HISS run on MgMoPt6 intermetallic [#123] finished: density of electronic states g(E) within roughly 0.4 eV on either side of the Fermi level = 0.425 states/eV per atom
DFT (PBEsol) run on Pt2In3 [P-3m1], Be substituting for In (11-fold site), 1 in 18 finished: density of electronic states g(E) within roughly 0.4 eV on either side of the Fermi level = 0.256 states/eV per atom
hybrid DFT (HSE06) run on γ-VH2 [Fm-3m] finished: density of electronic states g(E) within roughly 0.4 eV on either side of the Fermi level = 0.394 states/eV per atom
DFT (PBEsol) run on YCo2Si2 (yttrium cobalt silicide) [#139], Ge_Si, with 25% germanium finished: density of electronic states g(E) within roughly 0.4 eV on either side of the Fermi level = 0.620 states/eV per atom
optB88-vdW run on δ-Pd2Al3 finished: density of electronic states g(E) within roughly 0.4 eV on either side of the Fermi level = 0.245 states/eV per atom
GFN1-xTB (tight binding) run on Nb5S2 (niobium sulfide) [#2] (remark: doubtful: it relaxed to a cell whose proportions differ from the given one's by over 8%) finished: density of electronic states g(E) within roughly 0.4 eV on either side of the Fermi level = 2.188 states/eV per atom
MVS run on ZrNb3V8 [P3m1], neutral Nb vacancy (next to 3 Nb, 12 V and 1 Zr), 36-atom cell finished: density of electronic states g(E) within roughly 0.4 eV on either side of the Fermi level = 1.166 states/eV per atom
DFT (PBEsol) run on Ti4ZnInN2 (titanium zinc indium nitride) [#187], Ti_In (q = 0), 32 atoms/cell finished: density of electronic states g(E) within roughly 0.4 eV on either side of the Fermi level = 0.613 states/eV per atom
hybrid DFT (HSE06) run on Ta2RuCoSi2 (tantalum ruthenium cobalt silicide) [#166], H_i (q = 0), 24 atoms/cell finished: density of electronic states g(E) within roughly 0.4 eV on either side of the Fermi level = 0.472 states/eV per atom
DFT (LDA) run on AuCuInSn3 intermetallic [#156] finished: density of electronic states g(E) within roughly 0.4 eV on either side of the Fermi level = 0.396 states/eV per atom
r2SCAN+D3(BJ)-ATM run on Ag3GeS4 [#31], Va_S (q = 0) (site 2 of 3), 32 atoms/cell finished: density of electronic states g(E) within roughly 0.4 eV on either side of the Fermi level = 0.492 states/eV per atom
DFT (r2SCAN) run on ZrNi4P2 [P42/mnm] finished: density of electronic states g(E) within roughly 0.4 eV on either side of the Fermi level = 0.677 states/eV per atom